DFT results

## reaction SiH3Cl* → SiH2Cl* + H* on Si-terminated CoSi2(111) precovered with 5.4 SiCl per nm², lateral cell area: 1.12 nm²
harmonic transition-state theory on r2SCAN+rVV10//rev-vdW-DF2 results
remark: the same calculation in rev-vdW-DF2 missed its lab check on clean surfaces' barriers; DFT didn't follow the whole path
log10 of the rate constant of the forward reaction in s⁻¹ at 200 °C: 5.2
log10 of the rate constant of the forward reaction in s⁻¹ at 300 °C: 6.3
log10 of the rate constant of the forward reaction in s⁻¹ at 400 °C: 7.0
log10(k_rev/s⁻¹) at 300 °C, per site at unit coverages: -0.4

## wurtzite GaN co-doped with Ca (8.33% of cation sites) and Ti (8.33% of cation sites), fully relaxed, single Ga40Ca4Ti4N48 SQS
r2SCAN+rVV10 results
remark: this method missed its lab check
ε_xx^∞ (x ⊥ c): 5.77
ε_∞ parallel to c: 6.01

## pristine surface of amorphous InGaZnO4, Si atom (bonded to 3 C and Cl) of intact adsorbed SiMe3Cl, surface coverage 0.86 nm⁻²
r2SCAN ΔSCF on r2SCAN+rVV10 geometries results
remark: not checked against measurements; one small patch, and a learned potential made the glass; at best metastable, as a reacted form is lower
Si 2p3/2 photoelectron line shift in binding energy, with Si coordinated to 3 C and one Cl in TMCS vapor set to zero: 0.56 eV
initial-state part of the Si 2p3/2 shift (relative to Si bonded to 3 C and Cl in gaseous SiMe3Cl): 1.54 eV
final-state (screening) part of the Si 2p3/2 shift (relative to Si bonded to 3 C and Cl in gaseous SiMe3Cl): -0.98 eV

## ~10 Å melt-quenched TaN barrier between hcp Ru(0001) contacts, lowest-energy structure of 3 small-cell samples, stack written from bottom to top, close-packed directions parallel
r²SCAN results
remark: a learned potential made the glass
σ_Bader(Ru, bottom): -0.3 e/nm²
σ_Bader(TaN): 5.2 e/nm²
net Bader charge per unit area of the upper Ru: -4.9 e/nm²